According to r²SCAN, Rb2LiInH6 in Fm-3m has an electron density-of-states effective mass of 0.41 m_e, an effective density of states at the conduction band edge at room temperature of 6.7e+18 cm⁻³, a gap to the next-higher conduction band of 3.56 eV, an effective mass of holes of 0.58 m_e, a m*_DOS,h of 1.4 m_e and a valence band effective density of states Nv at room temperature of 4.1e+19 cm⁻³. At the r2SCAN+rVV10 level, AgKO2Rb2 in Pnnm shows an E_form of -1.03 eV atom⁻¹. According to r2SCAN+rVV10, C15H20O4S in P-1 has an energy above the convex hull of 180 meV per atom, a crystal binding energy relative to isolated atoms of 4.66 eV atom⁻¹ and a mass density of 1.44 g/cc. According to r²SCAN, Al8CuSc2 in P4/mmm has an incompressibility of 95 GPa. According to r²SCAN, Ca3Ge4Pd2 in C2/m has an interband ε2 at 3 eV of 11 and an interband ε2 at 5 eV of 6.0. According to r²SCAN, BaIn4LaPd2 in Amm2 has a L* of 79, a redness (a*) of -1, a yellowness (b*) of -1 and a CIELAB chroma of 1. According to r2SCAN+rVV10, Br2CdCl2Rb2 in I4/mmm has a theoretical band-gap energy of 3.47 eV. According to r2SCAN+rVV10, NbVCSe2 in P3m1 has a resistivity–mean free path product along the worst axis of 418 ×10⁻¹⁶ Ω m². At the r²SCAN level, IrKN2Na2 in Pnnm shows an E_form of -0.17 eV atom⁻¹. At the r²SCAN level, Hf2MoSb in P4/mmm shows a n(Sb 5p) per atom summed over filled states of 3.5 and a band center ε_5p − EF of occupied Sb states of -4.03 eV. According to r2SCAN+rVV10, vanadium(IV) selenide (VSe2) in R-3m has a V 3d partial density of states at the Fermi level per eV per V atom of 1.06 and a Se 4p partial density of states at the Fermi level per eV per Se atom of 0.13. According to r2SCAN+U+rVV10, MnO2 in R-3m has a magnetization of 1.01 T.